Calculated properties

When trigonal Bi<sub>2</sub>Pb<sub>2</sub>Te<sub>4</sub>Se (P-3m1, trigonal) is calculated with derived from AMSET without the carriers' screening of phonons (r2SCAN's bands fitted to HSE06's, with spin-orbit coupling), and from the phonons' Boltzmann equation (r2SCAN+rVV10), the dimensionless figure of merit at 600 K, optimised over electron concentration, with the phonon thermal conductivity scaled from 300 K is 0.82. When trigonal BiSiTe<sub>3</sub> (P-31m, trigonal) is calculated with derived from AMSET without the carriers' screening of phonons (r2SCAN's bands fitted to HSE06's, with spin-orbit coupling), and from the phonons' Boltzmann equation (r2SCAN+rVV10), the dimensionless figure of merit at 600 K, optimised over electron concentration, with the phonon thermal conductivity scaled from 300 K is 0.226. We ran derived from AMSET without the carriers' screening of phonons (r2SCAN's bands fitted to HSE06's, with spin-orbit coupling), and from the phonons' Boltzmann equation (r2SCAN+rVV10) on orthorhombic tin monosulfide (SnS) (Pnma, orthorhombic) and found that its dimensionless figure of merit at 600 K, optimised over electron concentration, with the phonon thermal conductivity scaled from 300 K is 0.53. We ran derived from AMSET without the carriers' screening of phonons (r2SCAN's bands fitted to HSE06's, with spin-orbit coupling), and from the phonons' Boltzmann equation (r2SCAN) on monoclinic HgCu<sub>2</sub>SiTeS<sub>3</sub> (Cm, monoclinic) and found that its dimensionless figure of merit at 600 K, optimised over electron concentration, with the phonon thermal conductivity scaled from 300 K is 0.58. We ran derived from AMSET without the carriers' screening of phonons (r2SCAN's bands fitted to HSE06's, with spin-orbit coupling), and from the phonons' Boltzmann equation (r2SCAN+rVV10) on chalcopyrite lithium gallium telluride (I-42d, tetragonal) and found that its dimensionless figure of merit at 600 K, optimised over electron concentration, with the phonon thermal conductivity scaled from 300 K is 0.308. When rhombohedral Cd<sub>5</sub>Te<sub>4</sub>S (R3m, rhombohedral) is calculated with derived from AMSET without the carriers' screening of phonons (r2SCAN's bands fitted to HSE06's, with spin-orbit coupling), and from the phonons' Boltzmann equation (r2SCAN), the dimensionless figure of merit at 600 K, optimised over electron concentration, with the phonon thermal conductivity scaled from 300 K is 0.121. We ran derived from AMSET without the carriers' screening of phonons (r2SCAN's bands fitted to HSE06's, with spin-orbit coupling), and from the phonons' Boltzmann equation (r2SCAN) on orthorhombic Sc<sub>2</sub>SeS<sub>2</sub> (Immm, orthorhombic) and found that its dimensionless figure of merit at 600 K, optimised over electron concentration, with the phonon thermal conductivity scaled from 300 K is 0.152. When HgBeTe2 (I-42d, tetragonal) is calculated with derived from AMSET without the carriers' screening of phonons (r2SCAN's bands fitted to HSE06's, with spin-orbit coupling), and from the phonons' Boltzmann equation (r2SCAN+rVV10), the dimensionless figure of merit at 600 K, optimised over electron concentration, with the phonon thermal conductivity scaled from 300 K is 1.069. We ran derived from AMSET without the carriers' screening of phonons (r2SCAN's bands fitted to HSE06's, with spin-orbit coupling), and from the phonons' Boltzmann equation (r2SCAN) on chalcopyrite MgSiP2 (I-42d) and found that its dimensionless figure of merit at 600 K, optimised over electron concentration, with the phonon thermal conductivity scaled from 300 K is 0.0415. When monoclinic Al<sub>2</sub>Cu<sub>2</sub>TeSe<sub>3</sub> (C2, monoclinic) is calculated with derived from AMSET without the carriers' screening of phonons (r2SCAN's bands fitted to HSE06's, with spin-orbit coupling), and from the phonons' Boltzmann equation (r2SCAN), the dimensionless figure of merit at 600 K, optimised over electron concentration, with the phonon thermal conductivity scaled from 300 K is 0.147. We ran derived from AMSET without the carriers' screening of phonons (r2SCAN's bands fitted to HSE06's, with spin-orbit coupling), and from the phonons' Boltzmann equation (r2SCAN) on Sr3P14 (P21/c) and found that its dimensionless figure of merit at 600 K, optimised over electron concentration, with the phonon thermal conductivity scaled from 300 K is 0.916. When tetragonal BeZnSe<sub>2</sub> (I-42d, tetragonal) is calculated with derived from AMSET without the carriers' screening of phonons (r2SCAN's bands fitted to HSE06's, with spin-orbit coupling), and from the phonons' Boltzmann equation (r2SCAN), the dimensionless figure of merit at 600 K, optimised over electron concentration, with the phonon thermal conductivity scaled from 300 K is 0.087. When MgHgTe2 (R3m) is calculated with derived from AMSET without the carriers' screening of phonons (r2SCAN's bands fitted to HSE06's, with spin-orbit coupling), and from the phonons' Boltzmann equation (r2SCAN+rVV10), the dimensionless figure of merit at 600 K, optimised over electron concentration, with the phonon thermal conductivity scaled from 300 K is 0.275. When tetragonal Zn<sub>4</sub>CdTe<sub>5</sub> (I-4, tetragonal) (temperature: 300) is calculated with derived from AMSET without the carriers' screening of phonons (r2SCAN's bands fitted to HSE06's, with spin-orbit coupling), and from the phonons' Boltzmann equation (r2SCAN), the dimensionless figure of merit at 600 K, optimised over electron concentration, with the phonon thermal conductivity scaled from 300 K is 0.080. We ran derived from AMSET without the carriers' screening of phonons (r2SCAN's bands fitted to HSE06's, with spin-orbit coupling), and from the phonons' Boltzmann equation (r2SCAN+U+rVV10) on monoclinic CuPbAsO<sub>4</sub> (P2/c, monoclinic) (temperature: 300) and found that its dimensionless figure of merit at 600 K, optimised over electron concentration, with the phonon thermal conductivity scaled from 300 K is 0.14. When orthorhombic CuLaBaTe<sub>3</sub> (Pnma, orthorhombic) is calculated with derived from AMSET without the carriers' screening of phonons (r2SCAN's bands fitted to HSE06's, with spin-orbit coupling), and from the phonons' Boltzmann equation (r2SCAN), the dimensionless figure of merit at 600 K, optimised over electron concentration, with the phonon thermal conductivity scaled from 300 K is 0.325. We ran derived from AMSET without the carriers' screening of phonons (r2SCAN's bands fitted to HSE06's, with spin-orbit coupling), and from the phonons' Boltzmann equation (r2SCAN+rVV10) on tetragonal SnBeP<sub>2</sub> (I-42d, tetragonal) and found that its dimensionless figure of merit at 600 K, optimised over electron concentration, with the phonon thermal conductivity scaled from 300 K is 0.089. We ran derived from AMSET without the carriers' screening of phonons (r2SCAN's bands fitted to HSE06's, with spin-orbit coupling), and from the phonons' Boltzmann equation (r2SCAN+U+rVV10) on orthorhombic VCuO<sub>4</sub> (Imma, orthorhombic) and found that its dimensionless figure of merit at 600 K, optimised over electron concentration, with the phonon thermal conductivity scaled from 300 K is 0.056. When tetragonal SnIn<sub>2</sub>ZnP<sub>4</sub> (I-42m, tetragonal) is calculated with derived from AMSET without the carriers' screening of phonons (r2SCAN's bands fitted to HSE06's, with spin-orbit coupling), and from the phonons' Boltzmann equation (r2SCAN), the dimensionless figure of merit at 600 K, optimised over electron concentration, with the phonon thermal conductivity scaled from 300 K is 0.0334. When rhombohedral potassium tetraselenoantimonate (K<sub>3</sub>SbSe<sub>4</sub>) (R3c, rhombohedral) is calculated with derived from AMSET without the carriers' screening of phonons (r2SCAN's bands fitted to HSE06's, with spin-orbit coupling), and from the phonons' Boltzmann equation (r2SCAN+rVV10), the dimensionless figure of merit at 600 K, optimised over electron concentration, with the phonon thermal conductivity scaled from 300 K is 0.279. We ran derived from AMSET without the carriers' screening of phonons (r2SCAN's bands fitted to HSE06's, with spin-orbit coupling), and from the phonons' Boltzmann equation (r2SCAN+rVV10) on wurtzite cadmium telluride and found that its dimensionless figure of merit at 600 K, optimised over electron concentration, with the phonon thermal conductivity scaled from 300 K is 0.161. We ran derived from AMSET without the carriers' screening of phonons (r2SCAN's bands fitted to HSE06's, with spin-orbit coupling), and from the phonons' Boltzmann equation (r2SCAN+rVV10) on tetragonal BeMgSe<sub>2</sub> (I-42d, tetragonal) and found that its dimensionless figure of merit at 600 K, optimised over electron concentration, with the phonon thermal conductivity scaled from 300 K is 0.030. We ran derived from AMSET without the carriers' screening of phonons (r2SCAN's bands fitted to HSE06's, with spin-orbit coupling), and from the phonons' Boltzmann equation (r2SCAN+rVV10) on monoclinic HfAgRbTe<sub>3</sub> (P2<sub>1</sub>/m, monoclinic) and found that its dimensionless figure of merit at 600 K, optimised over electron concentration, with the phonon thermal conductivity scaled from 300 K is 0.424. We ran derived from AMSET without the carriers' screening of phonons (r2SCAN's bands fitted to HSE06's, with spin-orbit coupling), and from the phonons' Boltzmann equation (r2SCAN+rVV10) on Mg5SeS4 (I4/m) (temperature: 600, bands: hse06, carriers: electrons, doping: 19) and found that its dimensionless figure of merit at 600 K, optimised over electron concentration, with the phonon thermal conductivity scaled from 300 K is 0.108.